DFT results

cubic perovskite MnTlF3
functional: TPSS
net magnetization: 0.0 μB/atom